DFT results

1. SiO$_2$ [#141]: PBE+D3(BJ) energy relative to the P6222 phase 144.9 meV/atom